DFT results

We ran LAK on r²SCAN geometries on a Zn atom (bonded to 3 O; to 4 O without the defect; 3.17 Å from the defect) at an O vacancy holding two H (charge +2; as one H on metal and a hydroxyl; the missing O was bonded to 1 In and 3 Zn; nearest metals Zn at 1.9 Å, In at 1.9 Å, Zn at 2.0 Å, Zn at 3.1 Å and Zn at 3.2 Å) in amorphous InGaZnO4 of low density (4.75 g/cm³) (remark: such values missed their lab check; a learned potential made the glass) and found that its ⁶⁷Zn NQCC (C_Q) is 47.2 MHz.